First-principles data

- IrCa2Sr (space group Cmcm), neutral Sr antisite on the Ca site, 24-atom host supercell: PBEsol density of states within about 0.4 eV of the Fermi level 0.513 states/eV per atom
- HgCdMg2Te3Se (space group P1): PBEsol formation energy -0.59 eV per atom